transition-state theory on HSE06-D3(BJ)//r2SCAN+rVV10 run on amorphous SiO2 with 4.1 OH/nm², reaction [C5H8O2]H* + RuO4 → [C5H8O2]ORuO2(OH)* at a full inhibitor layer of pivalic acid (bound by tBuCOOH + OH* → C5H9O2* + H2O; 2.8 per nm²), less one molecule per cell,, 1.45 nm² cell, gas at 10 Pa (remark: not checked against measurements; its electronic state is in doubt; one patch of a glass that a learned potential made; the slab has a lower form; with estimated vibrations) finished: Arrhenius activation energy referenced to the adsorbed state at 250 °C = 1.26 eV, log10 of the rate constant from the adsorbed state in s⁻¹ at 250 °C = 0.0, log kb (base 10, backward reaction, s⁻¹) at 250 °C = -13.7, log10 of the reactive sticking probability at 250 °C = -10.8
transition-state theory on r2SCAN+rVV10 run on a-Si3N4 slab terminated by NH2 (4.3 nm⁻²) and NH (4.3 nm⁻²), reaction N-H* + Ru(EtCp)(NC4H4) → N-Ru(EtCp)* + pyrrole (Ru(EtCp)(NC4H4) = (ethylcyclopentadienyl)(pyrrolyl)ruthenium), 1.16 nm² cell, gas at 10 Pa (remark: this method missed its lab check on sticking probabilities; its edge-sharing tetrahedra may be unusually reactive; one patch of a glass that a learned potential made; the slab has a lower form) finished: Arrhenius activation energy referenced to the adsorbed state at 250 °C = 1.13 eV, log10 A (s⁻¹), reaction from the adsorbed state, 250 °C = 12.2, log10 of the rate constant from the adsorbed state in s⁻¹ at 250 °C = 1.4, log10 of the reactive sticking probability at 250 °C = -14.9
transition-state theory on r2SCAN+rVV10 run on clean ruthenium (0001) surface, reaction Hf(NMe2)4 → C8H23HfN4* + H* (by C-H scission; Hf(NMe2)4 = tetrakis(dimethylamido)hafnium) at a full inhibitor layer of bis(dimethylamino)dimethylsilane (bound by SiMe2(NMe2)2 → SiC6H17N2* + ½ H2; 1.9 per nm²), 1.57 nm² cell, gas at 10 Pa (remark: not checked against measurements; the inhibitors move aside, over an unknown barrier; with estimated vibrations) finished: Arrhenius activation energy referenced to the adsorbed state at 250 °C = 0.96 eV, log10 A (s⁻¹), reaction from the adsorbed state, 250 °C = 8.6, log10 of the rate constant from the adsorbed state in s⁻¹ at 250 °C = -0.7, log kb (base 10, backward reaction, s⁻¹) at 250 °C = 6.9, log10 of the reactive sticking probability at 250 °C = -13.7
transition-state theory on rev-vdW-DF2//r2SCAN+rVV10 run on amorphous Al2O3 with 7.2 OH/nm², reaction O-H* + SiMe3(OMe) → O-SiMe3* + MeOH (SiMe3(OMe) = methoxytrimethylsilane), 1.11 nm² cell, gas at 10 Pa (remark: this method missed its lab check on sticking probabilities; crowded by its periodic images; one patch of a glass that a learned potential made; the slab has a lower form) finished: Arrhenius activation energy referenced to the adsorbed state at 250 °C = 1.34 eV, log10 of the rate constant from the adsorbed state in s⁻¹ at 250 °C = -0.2, log kb (base 10, backward reaction, s⁻¹) at 250 °C = 6.6, log10 of the reactive sticking probability at 250 °C = -10.4